Simulation summary

When a nanosheet of ordered Sn0.5Si0.5Se2 is calculated with RPBE+D3 (remark: doubtful), the work function is 5.34 eV.
When a nanosheet of ZrSe3 (space group P2_1/m) (1L nanosheet) is calculated with PBE+D3(BJ), the calculated Eg^dir is 0.517 eV.
We ran TPSS on a neutral Hf vacancy (VHf) in α-HfNBr (cell size N_atoms = 24) (remark: doubtful: the moment doesn't fit the electron count, so bands are partly filled on this k-mesh) and found that its total spin magnetic moment of the cell is 3.742 Bohr magnetons and its max. atomic spin moment ms is 0.415 Bohr magnetons.
When a neutral Zn vacancy in CdZnSSe (space group Pmm2) (32-atom cell) is calculated with DFT-PBE, the average displacement of first-nearest-neighbor atoms away from the defect site is -0.048 Å and the maximum atomic displacement in the host lattice is 0.168 Å.